Crystal; Symmetry; System; Theory; Remark; Result
BiSbTe2Se; R3m; 2D sheet, 1-layer; LDA; doubtful; ionization energy 5.64 eV
ordered Sc0.6In0.4N; C2/m; -; PBEsol; -; Debye temperature (elastic) 644.2 K
ordered Zr0.5Ti0.5O2; P2/c; -; SevenNet-0+D3(BJ) (machine-learned potential); -; atomic volume 13.1 Å3/atom
Au2AgPd; P-6m2; (11-20) surface, 7.2 Å film; PBE; -; E_surf 1.07 J/m²